{"compound": "tetragonal niobium(V) oxide", "space_group": "I4_1/amd", "experiment": "Nb2O5 (phase not stated): formation enthalpy = -1940 kJ/mol (298 K)", "method": "r2SCAN", "enthalpy of formation [eV atom⁻¹]": -2.87}
{"compound": "CaTeS3", "space_group": "P212121", "system": "temperature: 300", "method": "Boltzmann equation in PET-MAD, on a structure that the potential relaxed and DFT didn't", "orientationally averaged κ_ph at room temperature from the BTE with MLIP force constants [W/(m·K)]": 1.18, "lattice contribution to the thermal conductivity at room temperature, maximum over all directions (Boltzmann transport, machine-learnt potential) [W/(m·K)]": 1.74, "lattice thermal conductivity along the least conductive direction at room temperature (BTE, machine-learned potential) [W/(m·K)]": 0.85, "κ_L,max/κ_L,min at room temperature (MLIP, BTE)": 2.05, "average lattice thermal conductivity without isotope scattering at room temperature from the Boltzmann transport equation with a machine-learned interatomic potential [W/(m·K)]": 1.19, "mean relative phonon linewidth at room temperature (BTE, machine-learning potential) [%]": 3.4}
{"compound": "orthorhombic AuK2As", "space_group": "Cmcm", "system": "start: r²SCAN", "method": "G0W0@r2SCAN", "smallest direct energy gap from single-shot GW with r²SCAN orbitals and eigenvalues [eV]": 1.96, "difference between the direct and fundamental band gaps (G0W0 from r2SCAN) [eV]": 0.05}
{"compound": "rhombohedral Ga3MoGe", "space_group": "R-3m", "method": "r2SCAN", "magnetic moment per atom [μB per atom]": 0.00}